Formula  Space group  System  Method  Result
Zn6GeO8  P-42m  temperature: 300  DFT-r2SCAN  c-axis lattice thermal conductivity at room temperature from the Boltzmann transport equation with r2SCAN 15.90 W/m·K; increase in κ$_{L}$ from natural abundance to isotopically pure at room temperature in r2SCAN 5.4 %
trigonal CuBe$_{2}$AlO$_{4}$  #164  temperature: 300  DFT-r2SCAN  c-axis lattice thermal conductivity at room temperature from the Boltzmann transport equation with r2SCAN 56.56 W/m·K
BeGaAlO4  Pnma  temperature: 300  DFT-r2SCAN  c-axis lattice thermal conductivity at room temperature from the Boltzmann transport equation with r2SCAN 20.15 W/m·K
monoclinic Pb$_{4}$Sn$_{2}$VSbO$_{13}$  #4  temperature: 300  DFT-r2SCAN  c-axis lattice thermal conductivity at room temperature from the Boltzmann transport equation with r2SCAN 1.11 W/m·K
NaAg3Si2O6  Pca21  temperature: 300  r2SCAN+rVV10  c-axis lattice thermal conductivity at room temperature from the Boltzmann transport equation with r2SCAN 0.97 W/m·K
Mg8Cd2SeS9  P3m1  temperature: 300  DFT-r2SCAN  c-axis lattice thermal conductivity at room temperature from the Boltzmann transport equation with r2SCAN 2.89 W/m·K
pyrochlore Nd$_{2}$Sn$_{2}$O$_{7}$  -  temperature: 300, grain: 20  DFT-r2SCAN  c-axis lattice thermal conductivity at room temperature from the Boltzmann transport equation with r2SCAN 5.77 W/m·K
tetragonal CuAu$_{3}$Ga$_{2}$Al$_{2}$Te$_{8}$  #81  temperature: 300  DFT-r2SCAN  c-axis lattice thermal conductivity at room temperature from the Boltzmann transport equation with r2SCAN 0.30 W/m·K
monoclinic Cs$_{4}$ZnBeSn$_{2}$Te$_{8}$  #9  temperature: 300  DFT-r2SCAN  c-axis lattice thermal conductivity at room temperature from the Boltzmann transport equation with r2SCAN 0.17 W/m·K
trigonal Al$_{2}$Ti$_{3}$Si$_{2}$O$_{13}$  #149  temperature: 300  DFT-r2SCAN  c-axis lattice thermal conductivity at room temperature from the Boltzmann transport equation with r2SCAN 6.55 W/m·K
monoclinic Pd$_{3}$SnO$_{8}$  #12  temperature: 300  DFT-r2SCAN  c-axis lattice thermal conductivity at room temperature from the Boltzmann transport equation with r2SCAN 18.73 W/m·K
monoclinic Zn$_{2}$ZrMo$_{4}$N$_{8}$  #13  temperature: 300  DFT-r2SCAN  c-axis lattice thermal conductivity at room temperature from the Boltzmann transport equation with r2SCAN 13.64 W/m·K; increase in κ$_{L}$ from natural abundance to isotopically pure at room temperature in r2SCAN 9.0 %
Pr2Sn2O7  Fd-3m  temperature: 300  r2SCAN+rVV10  c-axis lattice thermal conductivity at room temperature from the Boltzmann transport equation with r2SCAN 6.66 W/m·K
BeGeN2  I-42d  temperature: 300  DFT-r2SCAN  c-axis lattice thermal conductivity at room temperature from the Boltzmann transport equation with r2SCAN 88.27 W/m·K
Cs2InSb2  Pnma  temperature: 300  r2SCAN+rVV10  c-axis lattice thermal conductivity at room temperature from the Boltzmann transport equation with r2SCAN 0.24 W/m·K
CsInWO4BrCl  C2/m  temperature: 300  DFT-r2SCAN  c-axis lattice thermal conductivity at room temperature from the Boltzmann transport equation with r2SCAN 0.41 W/m·K